Simulation summary

polar orthorhombic (Pca21) HfO2 with Mg on 6.25% of the cation sites and compensating vacancies on 3.12% of the O sites, (111) epitaxial film, -2% biaxial strain, alloy modeled by one Hf30Mg2O62 SQS, polarization reversal of 32 formula units along the lowest path found without constraints / HSE06 on r2SCAN+rVV10 geometries / calculated band gap (at the transition state) 6.0 eV
Zn-doped monoclinic ZrO2 (P21/c) with Zn on 3.12% of cation sites and charge-compensating vacancies on 1.56% of O sites, film constrained in plane to the (001) net of the polar phase, biaxially strained by +2%, own lowest-energy orientation, alloy modeled by one Zr31ZnO63 SQS / HSE06 on r2SCAN+rVV10 geometries (remark: not checked against measurements) / calculated band gap (counting any defect levels) 5.3 eV
tetragonal (P42/nmc) Hf0.5Zr0.5O2:Y,F with Y at a cation-site fraction of 12.5% and F at an anion-site fraction of 6.25%, relaxed lattice parameters and positions (zero stress), one Hf14Zr14Y4O60F4 SQS, no configurational averaging / HSE06 on r2SCAN+rVV10 geometries (remark: not checked against measurements) / calculated band gap (counting any defect levels) 5.9 eV
polar orthorhombic (Pca21) HfO2 with Sc on 6.25% of the cation sites and compensating vacancies on 1.56% of the O sites, (111) epitaxial film, -3% biaxial strain, alloy modeled by one Hf30Sc2O63 SQS, polarization reversal of 32 formula units along the lowest path found without constraints / HSE06 on r2SCAN+rVV10 geometries / calculated band gap (at the transition state) 5.5 eV
a bilayer of GaSe-type GaInS2 (S-In-Ga-S from the bottom) on HfSe2 in AbC AccA stacking, sites lettered from the bottom, anions in capitals, strained to a common lattice / r2SCAN+rVV10 (remark: not checked against measurements) / calculated band gap 0.9 eV
Pbcn-phase Hf0.5Zr0.5O2 with Sc and W substituting 12.5% and 6.25% of the cations, respectively, relaxed lattice parameters and positions (zero stress), one Hf13Zr13Sc4W2O64 SQS, no configurational averaging / HSE06 on r2SCAN+rVV10 geometries (remark: not checked against measurements) / calculated band gap (counting any defect levels) 4.3 eV
(Be, Hf) co-doped layered hexagonal GaN with 8.33% Be and 8.33% Hf on the cation sites, layers held flat, relaxed lattice parameters and positions (zero stress), one Ga40Be4Hf4N48 SQS, no configurational averaging / r2SCAN (remark: the same calculation in HSE06 missed its lab check) / calculated band gap (counting any defect levels) 1.9 eV
AbBcA BaCcB-stacked bilayer Ga2Te3 (α-In2Se3 structure) with the tetrahedral sides facing outward, atomic planes listed from the bottom, A/B/C for anions and a/b/c for cations / rev-vdW-DF2 (remark: not checked against measurements; rough, as the gap is nearly or fully closed; a layer's own planes slip at some shifts, so it may keep its form only by symmetry; a negative gap means that bands overlap) / calculated band gap 0.0 eV
tetragonal P42/nmc HfO2 with Sr and Ta substituting 6.25% and 12.5% of the cations, respectively, relaxed lattice parameters and positions (zero stress), one Hf26Ta4Sr2O64 SQS, no configurational averaging / PBEsol (remark: not checked against measurements; the tetragonal cell is distorted, and is tetragonal only on average) / calculated band gap (counting any defect levels) 3.5 eV
polar o-phase of Hf0.5Zr0.5O2 (Pca2₁), film constrained in plane to the (011) net of the polar phase, biaxially strained by -3%, own lowest-energy orientation, alloy modeled by one Hf16Zr16O64 SQS / HSE06 on r2SCAN+rVV10 geometries (remark: not checked against measurements) / calculated band gap 5.7 eV
polar o-Hf0.5Zr0.5O2 co-doped on the cation sublattice with Y (12.5%) and Mo (6.25%), relaxed lattice parameters and positions (zero stress), one Hf13Zr13Y4Mo2O64 SQS, no configurational averaging / r2SCAN+rVV10 (remark: not checked against measurements) / calculated band gap (counting any defect levels) 2.1 eV
tetragonal P42/nmc HfO2 with Mg and Nb substituting 3.12% and 6.25% of the cations, respectively, relaxed lattice parameters and positions (zero stress), one Hf29Nb2MgO64 SQS, no configurational averaging / HSE06 (remark: not checked against measurements; the tetragonal cell is distorted, and is tetragonal only on average) / calculated band gap (counting any defect levels) 5.2 eV